{"compound": "CaF2 (111) surface", "system": "ligand transfer F* + HBr → Br* + HF, which hands Br to a top Ca atom (originally bonded to 7 F), 1.52 nm² surface cell", "method": "r2SCAN+rVV10", "length of the Br–Ca bond formed in the reaction, in the product geometry [Å]": 2.97}